Computed values

crystal; space group; system; functional; remark; result
InAlP2 (P-4m2) with 3.12% Te substitution for P (6.8×10²⁰ cm⁻³); -; ordered alloy, periodically repeated neutral dopants, lattice constants fixed at the undoped r2SCAN values, no SOC; TASK on r²SCAN geometries; the same calculation in HSE06 missed its lab check; "optical effective mass along c (undoped host with as many electrons in rigid bands) 0.373 m_e; optical effective mass perpendicular to c (undoped host with as many electrons in rigid bands) 0.539 m_e"
hydroxylated (-111) surface of monoclinic ZrO2 with 4.5 bridging OH groups per nm²; -; "S atom (in OS; bonded to O, and to 2 O of the surface) of reacted SOCl2 (split into OS (on O and Zr), HCl (with H from the slab, on Zr) and Cl (on Zr)), at a coverage of 0.75/nm²"; r²SCAN ΔSCF on r²SCAN+rVV10 geometries; "its lab check passed, but had no case like this; other products may be lower"; core-level S 2p3/2 binding energy (from the vacuum level of the adsorbate-free surface, calibrated to one measured line) 172.19 eV
hexagonal lanthana; -; germanium–nitrogen complex (GeLa–NO), charge +3, spin 1/2, on the O site with 4 La at a mean 2.39 Å, about C1 symmetry, nucleus: Ge with 3 O at 1.75 to 1.77 Å and 1 N at 1.91 Å, part of the defect, 1.91 Å from the atom with the most spin; r²SCAN on HSE06 geometries; the isotropic part lacks core polarization; "isotropic ⁷³Ge hyperfine coupling a 18.6 MHz; axial ⁷³Ge hyperfine coupling b (A∥ = a + 2b) 0.67 MHz"
2H-WSe2 (P63/mmc) with Cl on 1.56% of the Se sites (5.0×10²⁰ cm⁻³); -; bulk layered crystal, periodic array of neutral dopants, at the undoped r2SCAN+rVV10 lattice, no spin-orbit coupling; LAK on r²SCAN+rVV10 geometries; "the same calculation in HSE06 missed its lab check; the mass is rough, as the band is strongly mixed"; "optical effective mass of the electrons 0.615 m_e; unscreened plasma energy 1.06 eV"
an O vacancy with added F near the interface of amorphous Hf0.5Zr0.5O2 on amorphous SiO2; -; 1.2 Å into the amorphous Hf0.5Zr0.5O2 from interface 1; HSE06; one site in one model; "net spin moment (charge state +1) 0.00 μB; length of the F atom's shortest bond, to Hf (charge state +1) 2.104 Å; intrinsic atomic orbital (IAO) charge of the F atom (charge state +1) -0.47 e"
cleavage of the Si–N bond in the cluster model Si(OSiH3)(NH2)2–NHSiH3 of silicon oxynitride by HF with HCl in water; -; 3 additional explicit water molecules, 1 M preassociated etchant, alternative associative pathway, not the lowest path found; ωB97M-V/C-PCM//B3LYP-D4; "this method missed its lab check; ωB97M-V's Si-N barriers are far below those from measured etch rates"; Gibbs energy barrier at 25 °C (largest rise from the reactants or any minimum reached first) 35.7 kJ/mol
amorphous indium gallium zinc oxide with an atomic ratio of In:Ga:Zn = 2:1:3; -; "O atom (bonded to 2 In and 1 Zn; 2.91 Å from the defect) at interstitial H (charge -1; as H on metal; nearest metals Ga at 1.6 Å, In at 1.9 Å, Zn at 2.7 Å, Zn at 3.0 Å and Ga at 3.2 Å)"; r2SCAN; "such values missed their lab check; a learned potential made the glass; usually not the lowest form at this charge"; "quadrupole coupling C_Q of ¹⁷O 4.74 MHz; field-gradient asymmetry η 0.55"
OH-terminated amorphous InGaZnO4 (6.9 OH nm⁻²); -; band of the Ga-O stretch of OH bonded to Ga (one mode per cell) at the reacting site after the step O-MoO2Cl* + H2O → O-MoO2(OH)* + HCl (earlier: MoO2Cl2 binds at O-H and loses Cl as HCl), cell covering 1.2 square nanometres; rev-vdW-DF2; "one small patch, and a learned potential made the glass; the product may have lower forms"; mean length of the stretching bonds 1.878 Å
cubic Y2O3; Ia-3; Ni on Y's site, on the Y site with 6 O neighbours at a mean 2.28 Å, net spin 1 μB at charge -2 and 0 μB at charge -3, in a metastable form at charge -3; r2SCAN; "it has rearranged away from the named sites; the host itself traps this carrier about as well; this method missed its lab check"; "transition level above valence band (-2/-3) 4.52 eV; transition level below conduction band (-2/-3) 0.15 eV"
bare Co(0001); -; "surface Co atom (bonded to 9 Co, and to Cl and W of the adsorbate; level with the adsorbate-free surface's top heavy atom; one of 3 alike) beside the adsorbed product of the step WCl5 → WCl4* + Cl*, coverage 1.19 per nm²"; PBEsol ΔSCF on r²SCAN+rVV10 geometries; "its lab check passed, but had no case like this; the program warned about the relaxation's electronic state; its calibration, in a metal, may not carry over; the product may have lower forms; about the mean of a spin-split line"; core-level Co 2p3/2 binding energy (from the Fermi level, calibrated to one measured line) 778.23 eV
AlTiN2; I41/amd; iodine hopping between interstitial positions, at rest I takes a site of N and pushes that atom out, in the fastest direction, within the (001) plane, under 1 bar of I2, as if the solution stayed dilute and no compound formed; RPBE + harmonic transition-state theory on rescaled r²SCAN geometries and vibrations; "not checked against measurements; the small cell strains the interstitial, raising its energy; the small cell strains the saddle, raising its energy; one saddle of the network is mostly a move of host atoms, with an assumed prefactor; a lower path may have been missed; reaching this path from the most stable site may cost more"; "log10 of the permeability in atoms/(m s) (100 °C) -215.1; log10 of the permeability in atoms/(m s) (400 °C) -111.9; log10 of the permeability in atoms/(m s) (800 °C) -64.0"
rutile titania; P42/mnm, tetragonal; substitutional vanadium impurity at the titanium site, total spin moment of 0 μB in the +1 charge state and 1 μB in the 0 charge state; r2SCAN; depends on the cell's size; "mass-weighted displacement ΔQ between the charge states (+1/0) 2.98 amu^½ Å; largest displacement of an atom between the charge states (+1/0) 0.17 Å"
NH2 adsorbed on a bare TiC(100) slab; -; molecular adsorption, coverage 0.82 nm⁻²; vdW-DF2; the same calculation in r2SCAN+rVV10 missed its lab check; adsorption energy (negative if bound) -1.89 eV
zinc-blende Si0.5Ge0.5; F-43m, cubic; substitutional silver impurity at the silicon site (AgSi), an ordered alloy, charge -1, spin 1, about C3v symmetry, nucleus: Ge with 3 Si at 2.36 to 2.37 Å and 1 Ag at 2.44 Å, 2.44 Å from the atom with the most spin; HSE06; "the ground state is unsure; rough, as it's sensitive to the k-mesh; the isotropic part lacks core polarization"; "principal ⁷³Ge hyperfine value (smallest in size) 6.46 MHz; principal ⁷³Ge hyperfine value (middle in size) 6.46 MHz; principal ⁷³Ge hyperfine value (largest in size) 6.96 MHz"
amorphous In-Ga-Zn oxide (In:Ga:Zn = 2:3:1); -; In atom (bonded to 5 O at 2.02 to 2.51 Å), defect-free, quenched sample 4; r2SCAN; "such values missed their lab check, which had only other elements; a learned potential made the glass"; "quadrupole coupling C_Q of ¹¹⁵In 128 MHz; field-gradient asymmetry η 0.36"
polar orthorhombic hafnia; Pca21, orthorhombic; magnesium–silicon complex (MgHf–SiHf), charge -2, C1 symmetry, local vibrational mode: the highest of 2, mainly a stretch of O-Si; HSE06 at r²SCAN's lattice; "its lab check passed, but had no case like this; the structure may be metastable in r2SCAN"; harmonic wavenumber 854 cm-1
germanium; -; substitutional yttrium (YGe), at the measured lattice, charge 0, spin 1/2, about C3v symmetry, nucleus: Ge with 4 Ge at 2.45 to 2.48 Å, 4.35 Å from the atom with the most spin, mean of 3 alike; PBEsol on HSE06 geometries; "this charge is never the stable one; probably depends on the cell's size; sensitive to the k-mesh; the isotropic part lacks core polarization"; "isotropic ⁷³Ge hyperfine coupling a -5.07 MHz; axial ⁷³Ge hyperfine coupling b (A∥ = a + 2b) -1.33 MHz"
lone Fe ad-atom on Pt(111); -; -; transition-state theory on PBEsol with r²SCAN+rVV10's prefactor; the same calculation in r2SCAN+rVV10 missed its lab check on barriers; "rate per path of hopping in the easiest direction (25 °C) 5.3e+08 s⁻¹; rate per path of hopping in the easiest direction (100 °C) 3.1e+09 s⁻¹; rate per path of hopping in the easiest direction (250 °C) 2.3e+10 s⁻¹; rate per path of hopping in the easiest direction (400 °C) 7e+10 s⁻¹"
polar orthorhombic (Pca21) Hf0.5Zr0.5O2 with uncompensated vacancies on 3.12% of the O sites; -; (001) film at -2% biaxial strain, one quasi-random Hf16Zr16O62 cell; r²SCAN+rVV10; -; "density 8.477 g/cm³; effective polar phonon frequency 332 cm-1"
atomic H adsorbed on Ru/Si-terminated CsCl-type RuSi(110) precovered with 12.3 H per nm²; -; 0.97 nm² of surface per periodic cell; r²SCAN+rVV10//rev-vdW-DF2; the same calculation in rev-vdW-DF2 missed its lab check on clean surfaces; "formation energy (against H2(g)) -0.15 eV; change in adsorption energy from the clean surface (positive if weaker) 0.13 eV"
amorphous indium zinc oxide with an atomic In:Zn ratio of 1:5; -; "H atom (neighbours In at 1.81 Å (which has 4 O), In at 1.92 Å (5 O); nearest O at 2.75 and 2.85 Å) at an O vacancy holding one H (charge 0; as H on metal; the missing O was bonded to 3 In; nearest metals In at 2.1 Å, In at 2.2 Å, In at 2.8 Å, In at 3.5 Å and Zn at 3.6 Å)"; HSE06 on r²SCAN geometries; "a learned potential made the glass; it may ionize in a larger cell; this form is never the stable one in HSE06"; net s spin on the atom (in its PAW sphere) 0.009 electrons
amorphous gallium zinc oxide with an atomic Ga:Zn ratio of 1:2; -; "O atom (bonded to 1 Ga and 3 Zn; 3.25 Å from the defect) at interstitial H (charge +1; as a hydroxyl; nearest metals Zn at 2.2 Å, Ga at 2.5 Å, Zn at 2.5 Å, Zn at 2.9 Å and Ga at 3.0 Å)"; r2SCAN; "not checked against measurements; a learned potential made the glass; without the cell's charged background, about 0.2 eV higher per unit of positive charge; with the core hole its sign may differ"; "initial-state O 1s binding-energy shift (relative to its element's mean in the defect-free film) 0.19 eV; initial-state O 1s binding-energy shift (relative to the same atom without the defect) 0.56 eV"
lone Sn ad-atom on W(100); -; -; r²SCAN+rVV10; "this method missed its lab check on metal adatoms; the program warned about an electronic state; the slab's magnetism may be an artefact"; adsorption energy from the free atom (negative if bound) -5.573 eV
gallium(III) arsenide; -; titanium interstitial defect (Ti(i)), charge +2, spin 1, about C3v symmetry, nucleus: Ga with 4 As at 2.44 to 2.46 Å, 6.21 Å from the atom with the most spin, mean of 3 alike; DD-PBE0 on HSE06 geometries; the isotropic part lacks core polarization; "isotropic ⁶⁹Ga hyperfine coupling a 4.32 MHz; axial ⁶⁹Ga hyperfine coupling b (A∥ = a + 2b) 0.13 MHz"
Ir(111) (clean); -; "band of the C-H stretch of CH3 bonded to N (the higher in wavenumber of 2 such; 2 modes per cell) at the reacting site after the step SiMe3* → SiMe2* + Me* (earlier: SiMe3(NMe2) dissociates at its bond to NMe2), cell covering 1.0 square nanometres"; r²SCAN+rVV10; the product may have lower forms; "mean length of the stretching bonds 1.097 Å; Cartesian force constant between the bond's two atoms (along the bond) 28.8 eV/Å²"
α-cristobalite SiO2(101) surface with 4.9 single silanol groups per nm²; -; "surface O atom (bonded to Si, and to Sb of the adsorbate; 0.3 Å below the adsorbate-free surface's top heavy atom) beside the adsorbed product of the step O-SbCl2* + H → O-SbCl* + HCl (earlier: SbCl3 binds at O-H and loses Cl as HCl), at a coverage of 0.61/nm²"; PBEsol ΔSCF on r²SCAN+rVV10 geometries; "its lab check passed, but had no case like this; the product may have lower forms; less sure, as electrons probably drifted into a level that the hole pulls down"; "core-level O 1s binding energy (from the vacuum level of the adsorbate-free surface, calibrated to one measured line) 537.22 eV; core-level O 1s binding-energy shift (relative to the substrate's own line) -0.72 eV"
Al(CH3)3 adsorbed on Al/Ir-terminated IrAl(110) precovered with 7.8 CH3 per nm²; -; 1.02 nm² cell; r²SCAN+rVV10//rev-vdW-DF2; "the same calculation in rev-vdW-DF2 missed its lab check on clean surfaces; an adsorbed state may be short-lived; a bond is so stretched that an adsorbate may be little more than its pieces; it binds differently on the clean surface"; change in adsorption energy from the clean surface (positive if weaker) 1.51 eV
magnesia; -; substitutional nickel impurity at the magnesium site (NiMg), charge 0, spin 1, about Oh symmetry, nucleus: Mg with 6 O at 2.10 Å, 4.21 Å from the atom with the most spin, mean of 6 alike; HSE06; the isotropic part lacks core polarization; "principal ²⁵Mg hyperfine value (smallest in size) -0.70 MHz; principal ²⁵Mg hyperfine value (middle in size) -0.70 MHz; principal ²⁵Mg hyperfine value (largest in size) -1.12 MHz"
amorphous indium gallium zinc oxide with an atomic ratio of In:Ga:Zn = 4:2:3; -; "Zn atom (bonded to 4 O; 3.87 Å from the defect) at an O vacancy holding one H (charge -1; as H on metal; the missing O was bonded to 2 In and 2 Zn; nearest metals In at 1.7 Å, In at 2.1 Å, Zn at 2.3 Å, Zn at 2.3 Å and In at 3.2 Å)"; LAK on r²SCAN geometries; "such values missed their lab check; a learned potential made the glass; metals trap two of the electrons, and in HSE06 such forms are almost never as stable as charge +1"; quadrupole coupling C_Q of ⁶⁷Zn 23.0 MHz
amorphous In-Ga-Zn oxide (In:Ga:Zn = 1:3:2); -; "O atom (bonded to 1 Ga and 2 Zn; 3.02 Å from the defect) at an O vacancy holding one H (charge +1; as H on metal; the missing O was bonded to 2 Ga and 1 Zn; nearest metals Ga at 1.8 Å, Ga at 1.9 Å, Zn at 2.2 Å, Ga at 2.9 Å and Zn at 3.4 Å)"; r2SCAN; "not checked against measurements; a learned potential made the glass; without the cell's charged background, about 0.2 eV higher per unit of positive charge; with the core hole its sign may differ"; "initial-state O 1s binding-energy shift (relative to its element's mean in the defect-free film) -0.25 eV; initial-state O 1s binding-energy shift (relative to the same atom without the defect) 0.02 eV"
reactant complex of the gas-phase ligand exchange Rh(EtCp)(CO)2 + Al(CH3)3 → Rh(CH3)(CO)2 + Al(EtCp)(CH3)2; -; multiplicity: singlet; ωB97X-D3(BJ); -; "Rh-C distance (bond that the reaction breaks) 2.21 Å; Rh-C Mayer bond order (bond that the reaction breaks) 1.84; Al-C distance (bond that the reaction breaks) 1.98 Å; Al-C Mayer bond order (bond that the reaction breaks) 1.06; Rh-C distance (bond that the reaction forms) 3.65 Å; Rh-C Mayer bond order (bond that the reaction forms) 0.00"
cristobalite-like germanium diselenide; I-42d, tetragonal; silver interstitial defect (Ag(i)); HSE06; -; "distance from the Ag atom to its nearest neighbour, Se (charge +1) 2.63 Å; distance from the Ag atom to its nearest neighbour, Se (charge -1) 2.60 Å"